{"formula": "Al (fcc) sigma-3 (112)[1-10] symmetric tilt grain boundary containing Cu", "case": "one segregated atom for every 0.78 nm² of boundary", "xc": "DFT-r2SCAN", "remark": "not checked against measurements", "free-surface segregation energy, ΔE_seg^FS, relative to substitutional solute in bulk Al, for the lowest-energy site on either fracture surface (negative = segregation favored) [eV]": -0.04}
{"formula": "Cu at the coincidence interface of Al(111) with Al2-terminated α-Al2O3(0001)", "case": "one solute atom per 0.83 nm², with Al2O3 strained 2.8% and 2.8% to fit a 3:1 surface-cell match at 30° rotation", "xc": "DFT-r2SCAN", "remark": "not checked against measurements; an idealized interface, with no sites tried inside the Al2O3; the interface's composition is only metastable; the fracture surfaces are metastable; the conductor would break within itself first", "free-surface segregation energy of a substitutional solute in aluminum, segregated to the Al fracture surface (negative if bound) [eV]": 0.02}